We ran r²SCAN+rVV10 on free-standing monolayer h-BN with a Stone-Wales defect and one adsorbed Ca atom (where it lands from below) (remark: the atom heals the defect) and found that its Bader charge of Ca is 0.69 e, its Hirshfeld moment of Ca is 0.39 μB, its net spin moment is 0.0 μB, its shortest Ca-N distance is 2.46 Å and its shortest Ca-B distance is 2.69 Å.
When the calcium–lithium complex (Ca(Ga)–Liᵢ) in β-Ga₂O₃ [C2/m, monoclinic] (charge 0, on the Ga site with 6 O at 1.94 to 2.07 Å, atom: Ca with 6 O at 2.16 to 2.33 Å, part of the defect) is calculated with r2SCAN, the Bader charge of Ca (ground state) is 1.56 e.
We ran r2SCAN on an excess Ca atom in non-crystalline HfO₂ (charge +2, mean over cells) (remark: a learned potential made the glass) and found that its Bader charge of Ca (at the transition state of migration) is 1.51 e, its net spin moment (at the transition state of migration) is 0.0 μB, its distance from Ca to its nearest atom (at the transition state of migration) is 2.09 Å and its strain energy of the glass (at the transition state of migration) is 3.44 eV.